DFT results

When Dy<sub>2</sub>TeS<sub>2</sub> (Immm, #71) is calculated with DD-RSH-CAM (remark: 4f levels left out), the calculated energy gap is 2.89 eV.
We ran DFT (r2SCAN) on DyNiAl<sub>2</sub> (Cmcm, #63) and found that its shear modulus G is 64 GPa and its elastic modulus (E) is 158 GPa.
When Ti<sub>4</sub>WC<sub>5</sub> (R-3m, #166) is calculated with r2SCAN+rVV10, the magnetization M is 0.00 Bohr magnetons per atom.
When Te2SeO7 (Pmn21) (scheme: MBD, parts: layers) is calculated with HSE06+TS (on r2SCAN+D4's structures), the E<sub>exf</sub> (HSE06+TS) is 35.4 meV/Å².